DFT (LDA) predicts that BiSbI [Cm] (remark: doubtful: it includes the strain energy of another functional's geometry) has an E_f of -0.26 eV per atom.
PET-OMat-S (machine-learned potential) gives Fe₇Co [Cmmm, orthorhombic] an E_f of 0.00 eV per atom.
DFT (PBEsol) gives Ag₆InAuS₄ [R-3, rhombohedral] an E_f of 0.04 eV per atom.
DFT (PBE) predicts that HfNbCSi [R3m, rhombohedral] has an E_f of -0.57 eV per atom.